| Compound | Space group | System | Functional | Remark | Result |
|---|---|---|---|---|---|
| SiC | P6₃mc, No. 186 | Ge_Si at the Si core of the basal-plane 90° Shockley partial dislocation, 4H polytype, Burgers vector 1/3⟨1-100⟩, line along ⟨11-20⟩, glide plane (0001), core structure: glide set, with the double-period reconstruction, one defect per 12.3 Å of line | r2SCAN | this method missed its lab check in Si | binding energy to the dislocation (positive = attractive) at a Fermi level 0.48 eV above the VBM 0.28 eV; binding energy to the dislocation (positive = attractive) at a Fermi level 2.4 eV above the VBM 0.28 eV |
| GaAs | F4̄3m, No. 216 | substitutional Cu on the Ga site at a perfect screw dislocation, Burgers vector 1/2⟨110⟩, line along ⟨110⟩, core structure: glide set, reconstructed with a double period, one defect per 16.0 Å of line | dielectric-dependent r2SCAN hybrid on r2SCAN geometries | the same calculation in r2SCAN missed its lab check in Si | E_b to the dislocation (E_b > 0 attractive), E_F at midgap, q_core = 0, q_bulk = -2 0.67 eV |